Computed values

NH2 on clean GaAs(110), 0.74 intact molecules per nm² / r2SCAN+rVV10 / distortion energy of the surface on adsorption 1.06 eV / distortion energy of the adsorbate, E_dist,ads 0.04 eV / interaction energy of the strained adsorbate and surface in the distortion/interaction analysis -2.96 eV / E_c^nl contribution to E_ads -0.10 eV / zero-point vibrational energy difference upon adsorption 0.16 eV / highest adsorbate harmonic frequency 3610 cm⁻¹
CO adsorbed on fluorinated monoclinic ZrO2(-111), with 18.0 F per nm², coverage 0.75 per nm², intact / r2SCAN+rVV10 (remark: the surface is metastable, as it has a lower form) / distortion energy of the surface on adsorption 0.17 eV / distortion energy of the adsorbate, E_dist,ads 0.00 eV / interaction energy of the strained adsorbate and surface in the distortion/interaction analysis -0.56 eV / E_c^nl contribution to E_ads -0.15 eV / zero-point vibrational energy difference upon adsorption 0.06 eV / highest adsorbate harmonic frequency 2250 cm⁻¹
HCl on clean GaSb(110), 0.63 intact molecules per nm² / r2SCAN+rVV10 / distortion energy of the surface on adsorption 0.07 eV / distortion energy of the adsorbate, E_dist,ads 0.06 eV / interaction energy of the strained adsorbate and surface in the distortion/interaction analysis -0.59 eV / E_c^nl contribution to E_ads -0.13 eV / zero-point vibrational energy difference upon adsorption 0.02 eV / highest adsorbate harmonic frequency 2070 cm⁻¹
SiH2(NMe2)2 adsorbed on α-cristobalite SiO2(101) with 2.4 OSiMe3 and 2.4 OH per nm², coverage 0.61 per nm², intact / r2SCAN+rVV10 (remark: distant slab atoms move, so it may depend on the cell's size; one of several forms of this termination) / distortion energy of the surface on adsorption 0.48 eV / distortion energy of the adsorbate, E_dist,ads 0.10 eV / interaction energy of the strained adsorbate and surface in the distortion/interaction analysis -1.28 eV / E_c^nl contribution to E_ads -0.69 eV